With DFT-HSE06, we obtain for CsRbBrI (P4/mmm, #123) a theoretical largest E$_g$ near the Fermi energy of 4.803 eV and a theoretical energy separation between the highest filled and lowest empty states of 4.803 eV. Calculations on Fe2Pt3Ni3 (F222) with DFT-r2SCAN yield a N(E) within ~0.4 eV of E$_F$ of 0.634 states/eV per atom, a near-E$_F$ spin polarization of -57.57 % and a largest local spin magnetic moment μ$_{spin}$ of 3.425 μB. With DFT-HSE06, we obtain for Se substituting for As (site 3 of 5) in In2Al4PAs5 (Cm) (1 in 15) a theoretical largest E$_g$ near the Fermi energy of 1.856 eV and a theoretical energy separation between the highest filled and lowest empty states of 0.000 eV. With SevenNet-0 (machine-learned potential), we obtain for a neutral Si vacancy in inverse Heusler Fe2CoSi (F-43m) (32-atom cell, from the pure elements) a formation energy of 3.06 eV.